Computed values

Crystal, Space group, Case, experimental value, Theory, Remark, Result
MgZnO2, P-6m2, "Cu substituting for Mg, 1 in 8", -, r²SCAN, -, total spin magnetic moment of the cell 1 Bohr magnetons; largest atomic spin magnetic moment 0.673 Bohr magnetons
2H β-GaSe, -, -, "a = 3.755 Å (β (GaS type), β assignment uncertain)", PBE+D3(BJ), -, lattice parameter along the a axis 3.771 Å; lattice constant c 16.04 Å
(110) MnNiAl2 surface, "P4/mmm, No. 123", thickness t = 7.9 Å, -, SevenNet-l3i5 (machine-learned potential), -, specific surface energy 1.67 J/m^2
TiSiC2, "R3m, No. 160", "P incorporated on the C sublattice (next to 1 Si and 3 Ti), 1 of 14 replaced", -, r²SCAN, -, substitution energy 1.16 eV
(10-10) NiZnGa2 surface, "P-3m1, No. 164", thickness t = 10.0 Å, -, MACE-MPA-0 (machine-learned potential), -, specific surface energy 0.76 J/m^2
ordered Sn0.5Si0.5O2, "I-4, No. 82", -, -, PBE, -, volume 18.5 Å³ per atom
MgAu2SiS4, "Pmn2_1, No. 31", "two-dimensional structure, 2-layer", -, LDA, -, ionization potential (IP) 5.61 eV
In4PAs2Sb, "P3m1, No. 156", "neutral Sb-on-As antisite defect (site 1 of 2), 32-site supercell", -, r²SCAN, -, calculated occupied-unoccupied gap 0.000 eV
(0001) LiAg3 surface, "P6_3/mmc, No. 194", thickness t = 11.7 Å, -, PBEsol, -, specific surface energy 0.93 J/m^2
MgCdHg2Br8, -, sheet, -, PW91, doubtful: it includes the strain energy of another functional's geometry, enthalpy of mixing from the two-dimensional end members CdHgBr4 and MgHgBr4 of the same structure type 0.961 meV atom⁻¹
Pb2SeS, P4/mmm, -, -, PBE, -, volume 28.7 Å³ per atom
(010) Hf2W2N5 surface, "C2/m, No. 12", thickness t = 8.5 Å, -, rev-vdW-DF2, -, density of states within about 0.2 eV of the Fermi energy 0.254 states/eV per atom